First-principles data

C$_{26}$H$_{10}$N$_4$Se$_4$ (space group P$\bar{1}$), in the C$_{26}$H$_{10}$N$_4$S$_4$ lattice
functional: rVV10
remark: doubtful: the gap is so narrow that the bands may be inverted
CBM effective mass: 1.08 m_e

Ag$_2$ScNaCl$_6$ (space group R3)
functional: r²SCAN
remark: doubtful
CBM effective mass: 3.00 m_e

HfSc$_2$MgO$_6$ (space group R3)
functional: r²SCAN
CBM effective mass: 2.61 m_e

K2MnF5 (space group P4/mmm)
functional: LDA+U
remark: not the ground state; doubtful
CBM effective mass: 2.80 m_e